First-principles data

- MoAs2Te2 [P3m1], (10-13) surface: DFT-r2SCAN (remark: may be polar) specific surface energy 0.63 J m⁻²
- Rh₂Si [Fm-3m, #225], (110) surface plane: DFT-r2SCAN specific surface energy 1.98 J m⁻²
- NaB₁₂ [Fm-3m, #225], (311) surface plane: DFT-r2SCAN specific surface energy 1.74 J m⁻²
- Th₃N₄ [I-43d, #220], (100) surface plane: DFT-r2SCAN (remark: may be polar) specific surface energy 1.35 J m⁻²
- rock-salt PbPo, (331) surface plane: r2SCAN+rVV10 specific surface energy 0.45 J m⁻²
- ZrTi₄Sn₃O₁₆ [Pc, #7], (411) surface plane: DFT-r2SCAN specific surface energy 1.24 J m⁻²
- Ni2B [I4/mcm], (211) surface, no spin: DFT-r2SCAN specific surface energy 2.41 J m⁻²
- Ag₂ZnSnTeS₃ [Cm, #8], (111) surface plane: r2SCAN+rVV10 specific surface energy 0.53 J m⁻²
- NaCu2Ga8 [I4/mmm], (100) surface: DFT-r2SCAN specific surface energy 0.81 J m⁻²
- FeSi-type CoSi, (110) surface plane, without spin polarization: DFT-r2SCAN specific surface energy 2.17 J m⁻²
- In4AsP3 [P-43m], (310) surface: r2SCAN+rVV10 specific surface energy 0.96 J m⁻²
- MgAl₄Te₇ [P2₁, #4], (100) surface plane: DFT-r2SCAN specific surface energy 0.33 J m⁻²
- LiGaGe₆ [P6₁, #169], (11-20) surface plane: r2SCAN+rVV10 (remark: perhaps lowered by a distortion) specific surface energy 1.01 J m⁻²
- CsBa₂GeO₄F [I4/mcm, #140], (301) surface plane: DFT-r2SCAN specific surface energy 0.65 J m⁻²
- MgGa₂GeP₄ [I-42m, #121], (211) surface plane: DFT-r2SCAN specific surface energy 0.94 J m⁻²
- TiNb₂ [Fmmm, #69], (010) surface plane: r2SCAN+rVV10 specific surface energy 2.37 J m⁻²
- Ca7LaPt2 [C2/m], (010) surface: DFT-r2SCAN specific surface energy 0.45 J m⁻²
- Y₃ZrN₄ [Cmmm, #65], (201) surface plane: DFT-r2SCAN specific surface energy 1.21 J m⁻²
- Li₂Hg [P6₂22, #180], (11-21) surface plane: DFT-r2SCAN specific surface energy 0.63 J m⁻²
- Y₃C₂Cl [P-3m1, #164], (0001) surface plane: DFT-r2SCAN (remark: may be polar) specific surface energy 0.98 J m⁻²
- Fe₂MnSi [Fm-3m, #225], (331) surface plane: DFT-r2SCAN specific surface energy 2.50 J m⁻²
- PbTi₃O₇ [P2₁/m, #11], (101) surface plane: DFT-r2SCAN specific surface energy 0.72 J m⁻²
- Ni7VO8 [Fm-3m], (100) surface: r2SCAN+U specific surface energy 1.14 J m⁻²
- Ti₃Sn [Cmcm, #63], (221) surface plane: DFT-r2SCAN specific surface energy 1.62 J m⁻²
- SrTi2O5 [Cmcm], (010) surface: DFT-r2SCAN specific surface energy 0.68 J m⁻²
- SrInSn₄ [Immm, #71], (110) surface plane: DFT-r2SCAN (remark: perhaps lowered by a distortion) specific surface energy 0.50 J m⁻²
- Mo₂B [Fddd, #70], (131) surface plane: DFT-r2SCAN specific surface energy 3.04 J m⁻²
- PdCu5Zn6 [P-3m1], (12-34) surface: DFT-r2SCAN specific surface energy 1.44 J m⁻²
- BeSiS3 [P42/mnm], (100) surface: DFT-r2SCAN specific surface energy 0.30 J m⁻²
- LaAcO2Te [Cmcm], (010) surface: r2SCAN+rVV10 (remark: may be polar) specific surface energy 1.73 J m⁻²
- SrYAlTiO6 [Pc], (010) surface: DFT-r2SCAN specific surface energy 1.45 J m⁻²
- Ba₄LaO₄ [I4/m, #87], (211) surface plane: DFT-r2SCAN specific surface energy 0.35 J m⁻²